compound, space group, method, remark, result
FeB-type TiSi, Pnma, PBEsol, not checked against measurements, "square of the intraband plasma energy along the a axis 5.89 eV²; squared Drude plasma frequency (ħω_p)² along b 6.09 eV²; (ħω_p,c)² 6.14 eV²"
LiRhIn₂, Fm3̄m, PBEsol, not checked against measurements, "Drude plasma frequency squared, (ħω_p,D)² 49.4 eV²"
Rh₂Si, Pnma, r2SCAN, not checked against measurements, "square of the intraband plasma energy along the a axis 8.76 eV²; squared Drude plasma frequency (ħω_p)² along b 8.26 eV²; (ħω_p,c)² 12.4 eV²"
tetragonal YC₂, I4/mmm, r2SCAN, not checked against measurements, "square of the intraband plasma energy along the a axis 41.0 eV²; (ħω_p,c)² 63.9 eV²"
beta-WB, Cmcm, r2SCAN, not checked against measurements, "square of the intraband plasma energy along the a axis 44.2 eV²; squared Drude plasma frequency (ħω_p)² along b 54.5 eV²; (ħω_p,c)² 67.7 eV²"
B1 LuS, -, r2SCAN with spin–orbit coupling, not checked against measurements, "Drude plasma frequency squared, (ħω_p,D)² 53.6 eV²"
fluorite-type NiSi₂, -, RPBE, not checked against measurements, "Drude plasma frequency squared, (ħω_p,D)² 31.7 eV²"
LaPd, Cmcm, r2SCAN with spin–orbit coupling, not checked against measurements, "square of the intraband plasma energy along the a axis 22.3 eV²; squared Drude plasma frequency (ħω_p)² along b 16.6 eV²; (ħω_p,c)² 29.7 eV²"